First-principles data

Ir (Fm-3m), argon interstitial defect (Ar_i), lowest-energy site, Ar coordinated by 4 Ir
functional: r²SCAN
lowest of the three local vibrational mode energies of Ar (host atoms fixed): 52 meV
energy quantum of the second-highest of the three localised argon vibrations with the host held fixed: 52 meV
vibrational quantum hν of Ar in a rigid host (stiffest of three modes): 52 meV

Al (Fm-3m), argon interstitial defect (Ar_i), most stable, Ar replaces an Al atom and kicks it out, 15 Al around Ar, host Al displaced off lattice sites
functional: r²SCAN
lowest of the three local vibrational mode energies of Ar (host atoms fixed): 21 meV
energy quantum of the second-highest of the three localised argon vibrations with the host held fixed: 24 meV
vibrational quantum hν of Ar in a rigid host (stiffest of three modes): 25 meV